Simulation summary

Task: estimate the HSE06 on r²SCAN geometries result for a Ga atom (bonded to 4 O; 2.99 Å from the defect) at an O vacancy holding one H (charge +1; as H on metal; the missing O was bonded to 3 In and 1 Zn; nearest metals Zn at 2.1 Å, In at 2.1 Å, In at 2.6 Å, In at 2.8 Å and Ga at 3.0 Å) in amorphous InGaZnO4 (remark: such values missed their lab check; a learned potential made the glass; the structure isn't a minimum in HSE06).
Answer: ⁷¹Ga quadrupolar coupling constant C_Q -16.7 MHz